Computed values

When Al(CH$_{3}$)$_{2}$_ads + MoO$_{2}$Cl$_{2}$_ads → Al(CH$_{3}$)$_{2}$Cl_ads + MoO$_{2}$Cl_ads over Mo(111) is calculated with rev-vdW-DF2, the transition-state Mo–Cl bond length for the bond being broken is 2.50 Å, the TS Al···Cl distance (bond formation) is 3.21 Å, the TS imaginary mode frequency with a frozen slab (absolute value) is 66 1/cm, the net Bader charge on the adsorbate in the activated complex is -2.15 e and the ZPE correction to E$_{a}$,fwd is 0.01 eV.

When Rh on Ta's site in B-Ta2O5 (space group C2/c) is calculated with DFT (r2SCAN) (remark: the spin is unsure), the m$_{loc}$(Rh), q = -1, PAW-sphere projection is 0.59 μB and the m$_{loc}$(Rh), q = -3, PAW-sphere projection is 0.55 μB.